Calculations on a Ga vacancy near the interface of SiO$_2$ on the polar faces of Al$_{0.25}$Ga$_{0.75}$N (0.8 Å into the Al0.25Ga0.75N from interface 1, the metal face, (0001), of Al0.25Ga0.75N against SiO2, at a site bonded to 3 N + 1 O) with HSE06 hybrid DFT (remark: one site in one model; a metastable level; includes a wider rearrangement of the stack; not converged with the cell's size; this method missed its lab check) yield a transition level above valence band of Al0.25Ga0.75N (0/-1) of 2.14 eV, a transition level below conduction band of Al0.25Ga0.75N (0/-1) of 1.58 eV, a transition level above valence band of amorphous SiO2 (0/-1) of 3.11 eV, a transition level below conduction band of amorphous SiO2 (0/-1) of 4.36 eV, a transition level above valence band of Al0.25Ga0.75N (-1/-2) of 2.19 eV and a transition level below conduction band of Al0.25Ga0.75N (-1/-2) of 1.53 eV.
Calculations on Ga on Al's site near the interface of Al2O3 on Al0.25Ga0.75N(0001) (1.7 Å into the amorphous Al2O3 from interface 1, the Ga face, (0001), of Al0.25Ga0.75N against Al2O3, at a site bonded to 5 O) with HISS (remark: one site in one model; a metastable level in HSE06; the same calculation in HSE06 missed its lab check) yield a transition level above valence band of Al0.25Ga0.75N (-1/-2) of 4.22 eV.
With HSE06 hybrid DFT, we obtain for a Si dangling bond (backed by three N) with P in place of the Si near the interface of Si3N4 on the polar faces of Al0.25Ga0.75N (1.0 Å into the amorphous Si3N4 from interface 2, the N face, (000-1), of Al0.25Ga0.75N against Si3N4) (remark: one site in one model; one charge is only metastable; the glass itself may hold the carrier; this method missed its lab check) a transition level above valence band of Al0.25Ga0.75N (-1/-2) of 3.85 eV.